low-density amorphous InGaZnO4 (5.24 g/cm³), O atom (neighbours Ga at 1.79 Å (which has 4 O), In at 2.10 Å (5 O), In at 2.21 Å (5 O); 2.0 Å from the defect) at an O vacancy holding one H (charge -1; as H on metal; the missing O was bonded to 1 In, 1 Ga and 1 Zn; nearest metals Ga at 1.8 Å, Zn at 2.1 Å, In at 2.3 Å, Zn at 2.9 Å and Zn at 3.2 Å)
functional: r2SCAN ΔSCF
remark: not checked against measurements; a learned potential made the glass; it may ionize in a larger cell; metals trap two of the electrons, and in HSE06 such forms are almost never as stable as charge +1; without the cell's charged background, about 0.2 eV higher per unit of positive charge
O 1s core-level binding energy shift relative to the O average in the defect-free film: -0.36 eV